| Crystal | Space group | System | Method | Remark | Result |
|---|---|---|---|---|---|
| SnGeSiN4 | - | slab model of the (100) surface, about 14 Å thick (on the ordered crystal's own axes) | PBE | - | ionisation energy 4.77 eV |
| hexagonal Mo3TlTe3 | P6_3/m, hexagonal | neutral antisite Te on the Tl sublattice (Te_Tl), 28-atom cell, from the pure elements | PBEsol | - | formation enthalpy 1.59 eV |
| orthorhombic Fe2CoNi | Cmcm, orthorhombic | - | LDA | - | net magnetic moment μ 1.90 μB per atom |
| In2GaSe3 | - | nanosheet | PET-MAD-S 1.6 (machine-learned potential) | - | formation energy -0.66 eV atom⁻¹ |
| rhombohedral In2GaAlP4 | R3m, rhombohedral | neutral antisite P on the Ga sublattice (P_Ga), 32-atom cell, from the pure elements | r2SCAN | doubtful: it includes the strain energy of another functional's geometry | formation enthalpy 2.78 eV |
| tetragonal MnSi2 (manganese disilicide) | I4/mcm, tetragonal | substitutional As on the Si site (As_Si), 1 in 16 | PBE | - | unit-cell edge length a 5.689 Å; c-axis lattice parameter 4.693 Å; average distance from the dopant site to its 5 nearest neighbors 2.470 Å; atomic volume change ΔΩ/Ω0 0.907 % |
| D011 nickel trialuminide | - | - | RPBE+SOC | - | density of states within about 0.4 eV of the Fermi energy 0.282 states/eV per atom |
| orthorhombic Ba2SnO4 (dibarium stannate) | Pbam, orthorhombic | - | MACE-MPA-0 (machine-learned potential) | - | formation energy -2.35 eV atom⁻¹ |